Simulation summary

We ran DFT-PBEsol on a neutral silicon-site vacancy (next to 5 Pt, 2 Si and 1 Ti) in Ge1 Pt3 Si3 Ti1 (space group #6) (supercell size: 32 atoms, reference: pure elements) and found that its energy of formation is 1.1 eV.

We ran DFT-r2SCAN on a (001)-oriented surface of Ge1 Si4 (space group #141) (H-terminated 20.5 Å slab) and found that its computed Eg is 0.9 eV. Measurements on Si0.8Ge0.2 (alloy, amorphous) find an optical gap of 1.62 eV (film, hydrogenated (a-Si1-xGex:H), glow discharge).

We ran MS1 on Ca6SnSiO2 (space group Fm-3m) and found that its ΔEf is -1.6 eV atom⁻¹.

We ran r2SCAN+SOC on a substitutional molybdenum impurity at the titanium site (site 1 of 6) in C1 N1 Ti2 (space group #156) (1 of 24 replaced) and found that its electronic DOS in a window of about ±0.4 eV centered on the Fermi energy is 0.331 states/eV per atom.

When a (110)-oriented surface of O5 Sc2 Sr2 (space group #12) (t_film = 7.7 Å) is calculated with mTASK, the VBM depth below vacuum is 3.5 eV.

We ran DFT-PBEsol on a neutral titanium-site vacancy (14-fold site) in Co1 Mo2 Ti3 (space group #123) (24-atom host supercell) and found that its electronic DOS in a window of about ±0.4 eV centered on the Fermi energy is 1.156 states/eV per atom, its DOS spin polarization near EF is -1.00 %, its net spin magnetic moment per cell is 1.41 Bohr magnetons and its maximum spin magnetic moment on a single atom is 0.436 Bohr magnetons.

When Si substituting for Ga (next to 3 As and 1 P) in Ga3Al3P2As4 (space group Pmm2) (1 in 6) is calculated with PBEsol+D3(BJ) (remark: doubtful: it includes the strain energy of another functional's geometry), the substitution energy is 1.3 eV.

When a (0001) surface slab of Ir2 Sc4 Si1 (thickness: approx. 15 Å, indexing: ordered cell) is calculated with DFT-r2SCAN, the electronic DOS in a window of about ±0.2 eV centered on the Fermi energy is 0.500 states/eV per atom.

We ran r2SCAN+D3(BJ)-ATM on a substitutional magnesium impurity at the gallium site in As1 Ga1 In2 P2 (space group #119) (1 of 5 replaced) and found that its substitution energy is 0.2 eV.

When a substitutional zirconium impurity at the hafnium site in Heusler HfCo2Al (1 of 8 replaced) is calculated with DFT-r2SCAN, the electronic DOS in a window of about ±0.4 eV centered on the Fermi energy is 0.367 states/eV per atom, the DOS spin polarization near EF is 70.62 %, the net spin magnetic moment per cell is 8 Bohr magnetons and the maximum spin magnetic moment on a single atom is 0.777 Bohr magnetons.

We ran DFT-PBEsol on Mn1 Pd2 Te4 (space group #141) and found that its electronic DOS in a window of about ±0.4 eV centered on the Fermi energy is 0.658 states/eV per atom, its DOS spin polarization near EF is -11.80 % and its maximum spin magnetic moment on a single atom is 3.023 Bohr magnetons.

We ran DFT-r2SCAN on the (11-20) surface of CdHgS2 (space group P3m1) (4.1 Å film) and found that its VBM depth below vacuum is 6.0 eV.

When a (010)-oriented surface of Cd2 O1 Rb2 Se2 (space group #12) (t_film = 6.4 Å) is calculated with DFT-HSE06, the computed Eg is 2.4 eV.

When the (001) surface of K2TlBr3 (space group Immm) (7.0 Å film) is calculated with DFT-HSE06, the computed Eg is 4.2 eV.

We ran DFT-PBEsol on a neutral Ge-on-Cu antisite (4-fold site) in La2Cu3Ga4Ge (space group P-4m2) (40-atom cell) and found that its electronic DOS in a window of about ±0.4 eV centered on the Fermi energy is 0.375 states/eV per atom.

We ran DFT-r2SCAN on Hg5 S2 Se3 (space group #8) and found that its average bond length from Hg to its 4 closest atoms is 2.638 Å.

We ran DFT-PBEsol on Cu2 Ge3 Sr3 (space group #63) (remark: doubtful: it relaxed to a cell whose proportions differ from the given one's by over 8%) and found that its electronic DOS in a window of about ±0.4 eV centered on the Fermi energy is 0.515 states/eV per atom.

When Ag2 Be1 S4 Sn1 (space group #121) is calculated with PET-OMat-S (machine-learned potential), the mean atomic volume is 22 Å^3/atom.

We ran DFT (LDA) on Ga1 Mg1 Zn2 (space group #2) and found that its electronic DOS in a window of about ±0.4 eV centered on the Fermi energy is 0.316 states/eV per atom.

We ran DFT-r2SCAN on Au2 Ga1 Sr5 (space group #69) and found that its electronic DOS in a window of about ±0.4 eV centered on the Fermi energy is 0.733 states/eV per atom.

We ran PET-OMat-S (machine-learned potential) on CsRbTlSb (space group Imm2) and found that its lowest ω_opt(Γ) (< 0 if imaginary) is 17.43 cm⁻¹.

We ran r2SCAN+rVV10 on a (100)-oriented surface of ScNi2B2C (scandium nickel borocarbide) (space group #139) (t_film = 8.4 Å) and found that its surface energy σ is 2.8 J m-2.

We ran mTASK on a (0001) surface slab of Nb1 Ru3 (around 9 angstroms thick, outermost ruthenium swapped out for platinum) (remark: doubtful) and found that its electronic DOS in a window of about ±0.2 eV centered on the Fermi energy is 0.584 states/eV per atom.

When the (100) surface of Pd5Ni2 (space group I4/mmm) (6.7 Å film) is calculated with DFT-r2SCAN, the magnetic moment per atom is 0.5 μB/atom.